First-principles data

rock-salt TiN [Fm-3m], (001) surface, 8.5 Å film by DFT (PBE) => surface energy per unit area 1.3 J/m2
Ga2Al2SiO8 [C2/m], (001) surface, 14.9 Å film by DFT-LDA (remark: doubtful: it includes the strain energy of another functional's geometry) => surface energy per unit area 2.0 J/m2